SevenNet-l3i5 (machine-learned potential) predicts that Co3Al4 (I4/mmm) has a K0 of 171 GPa.
SevenNet-l3i5+D3(BJ) (machine-learned potential) gives monoclinic PtTiZr₂S₈ (P2/m, No. 10) (+2.4% uniaxial strain along [010]) a total energy per atom referenced to zero strain of 4.083 meV/atom and a σ (uniaxial, tension positive) of 2.774 GPa.